DFT results

DFT-r2SCAN predicts that orthorhombic Ti$_3$CrCo$_2$ intermetallic (Cmmm) has a Bader volume averaged over Ti sites of 10.3 Å³, a Bader volume averaged over Cr sites of 16.2 Å³ and a Bader volume averaged over Co sites of 17.2 Å³. r²SCAN+U gives tetragonal CuGaCrO$_4$ (copper gallium chromium oxide) (P4$_1$22) a m$_e$* (DOS) of 7.7 m_0, an effective density of states at the conduction band edge at 300 K of 5.4e+20 cm⁻³, a separation between the lowest conduction band and the next one of the same spin of 0.00 eV, an energy separation to the opposite-spin conduction band minimum of 2.64 eV, an effective hole mass of 5.2 m_0 and a hole density-of-states effective mass of 7.7 m_0.